First-principles data

gaseous IrCp(CO)(NCMe)⁻ (doublet, in loosely held pieces, anion of: (acetonitrile)(carbonyl)(cyclopentadienyl)iridium) was studied in ωB97X-D3(BJ), where its minimum internuclear distance r_min(Ir–C) equals 1.799 Å and its iridium–nitrogen distance equals 5.897 Å.